{"formula": "BaPb2V6O18", "sg": "C2", "case": "[001]–[010] shear strain: +3%", "xc": "PBEsol", "remark": "without LO-TO splitting", "top optical phonon [cm⁻¹]": 965}
{"formula": "L12 VCo3", "xc": "HSEsol", "remark": "without LO-TO splitting", "top optical phonon [cm⁻¹]": 334}
{"formula": "Mo4W5", "sg": "P-3m1", "case": "[1-100]–[0001] shear strain: +3%", "xc": "r²SCAN", "remark": "without LO-TO splitting", "top optical phonon [cm⁻¹]": 262}
{"formula": "InBiO3", "sg": "R-3", "case": "pressure: 2 GPa", "xc": "PBEsol", "remark": "without LO-TO splitting", "top optical phonon [cm⁻¹]": 541}
{"formula": "In3GaSe2S2", "sg": "R3m", "case": "uniaxially strained by +1.5% along [11-20]", "xc": "PET-OMat-S+D3(BJ) (machine-learned potential)", "remark": "without LO-TO splitting", "top optical phonon [cm⁻¹]": 282}
{"formula": "HfNiBi", "sg": "F-43m", "case": "-3% biaxial strain in the (110) plane", "xc": "HSE06", "remark": "without LO-TO splitting", "top optical phonon [cm⁻¹]": 219}
{"formula": "Sc2BiS4", "sg": "C2/m", "xc": "PET-OMat-S (machine-learned potential)", "remark": "without LO-TO splitting", "top optical phonon [cm⁻¹]": 310}
{"formula": "BiSbAs2", "sg": "R3m", "xc": "HSE06+D3(BJ)", "remark": "without LO-TO splitting", "top optical phonon [cm⁻¹]": 223}